Q: What does r²SCAN give for InOsO4 (P21/c, #14)?
A: The electronic DOS in a window of about ±0.4 eV centered on the Fermi energy is 0.292 states/eV per atom, the DOS spin polarization near E_F is 1.97 % and the maximum site-projected spin moment is 1.779 μ_B.

Task: estimate the r²SCAN result for ordered Hg0.375Zn0.625S (Pm, #6).
Answer: lattice constant a 6.894 angstrom, cell length b 3.916 angstrom and length of lattice vector c 12.92 angstrom

Task: estimate the LDA result for MoScO2 (R-3m, #166).
Answer: electronic DOS in a window of about ±0.2 eV centered on the Fermi energy 0.460 states/eV per atom and average v_F 4.902 10⁵ m/s

Q: What does r²SCAN give for CuY2O4 (Cmce, #64)?
A: The lattice constant a is 11.75 angstrom, the cell length b is 5.447 angstrom, the length of lattice vector c is 5.446 angstrom, the mass per unit volume is 5.819 g/cm³, the mean nearest-neighbour distance is 2.098 angstrom and the shortest interatomic contact is 1.946 angstrom.

Task: estimate the r2SCAN+rVV10 result for neutral Sn on the Se site (next to 5 Pb and 1 Sn) in SnPb3Se4 (P-1, #2) (32-atom cell, from the pure elements) (remark: doubtful: it includes the strain energy of another functional's geometry).
Answer: E_f 2.5 eV

Task: estimate the rVV10 result for a free-standing 2D crystal of BiZnMg (C2/m, #12) (2 layers).
Answer: work function Φ 4.1 eV

Q: What does r2SCAN+rVV10 give for MgGe2I6 (C2/m) (remark: doubtful)?
A: The direction-averaged hole mass m_h (harmonic mean) is 0.907 m_e.

Task: estimate the PBEsol result for NiPt2RuMo4 (Amm2, #38).
Answer: electronic DOS in a window of about ±0.4 eV centered on the Fermi energy 0.952 states/eV per atom

Q: What does PBEsol give for a neutral Se-on-S antisite (site 2 of 4) in a sheet of Hf5S8Se2 (30-atom cell, from the pure elements)?
A: The E_f is 0.5 eV.

Task: estimate the MACE-MPA-0 (machine-learned potential) result for Pt2La2Ca (P4/mbm, #127).
Answer: elastic stiffness c44 22.70 GPa, ν_VRH 0.359, polycrystalline longitudinal elastic wave velocity v_l 3.176 km/s, transverse sound velocity v_t of the polycrystalline aggregate 1.490 km/s and Debye temperature from elastic constants 167.2 K

Task: estimate the HSE06 result for a neutral Y-on-Sr antisite in SrYGa (P4/nmm) (24-atom cell, from the pure elements) (remark: doubtful: it includes the strain energy of another functional's geometry).
Answer: E_f 0.4 eV

Q: What does PBEsol give for substitutional Li on the Si site in Nb5Si3 (P63/mcm, #193) (1 in 12) (remark: doubtful: the average over energy may be far from the value at the Fermi level itself, and can even change the other way)?
A: The electronic DOS in a window of about ±0.4 eV centered on the Fermi energy is 0.666 states/eV per atom.

Q: What does LDA give for Cu2ZrSTe2 (C2/m) (remark: doubtful: it includes the strain energy of another functional's geometry)?
A: The E_f is -0.7 eV per atom.

Q: What does r²SCAN give for neutral Fe on the Nb site (site 2 of 5) in FeWNb14 (P4/mmm, #123) (32-atom cell)?
A: The average outward displacement of the defect's nearest neighbors is -0.072 angstrom and the maximum atomic displacement in the host lattice is 0.072 angstrom.

Task: estimate the r²SCAN result for substitutional Cu on the Ag site in AgAu3 (Cmmm, #65) (1 in 8).
Answer: substitution energy 0.3 eV

Q: What does HSE06 give for a (11-20)-oriented InAuPd surface (R-3m, #166) (4.4 Å film) (remark: doubtful: it includes the strain energy of another functional's geometry)?
A: The γ_surf is 0.8 J m⁻².